bare Cu(111) versus hydroxylated monoclinic ZrO₂(1̄11), with 4.5 bridging OH per nm², initial uptake of HfI4 with no inhibitor, partial pressure of the precursor: 10 Pa by transition-state theory on r2SCAN+rVV10 (no better than guessing on published processes) (remark: this method missed its lab check on sticking probabilities; first steps on ideal surfaces, not a film's selectivity; this approach missed its lab check on selectivity; uptake on Cu(111) may be too high; uptake on ZrO2 may be too high) → log10 of the uptake selectivity for Cu(111) over ZrO₂ (ratio of rates) at 150 °C 0.0, log10 of the uptake selectivity for Cu(111) over ZrO₂ (ratio of rates) at 250 °C 0.0, log10 of the uptake selectivity for Cu(111) over ZrO₂ (ratio of rates) at 350 °C 0.0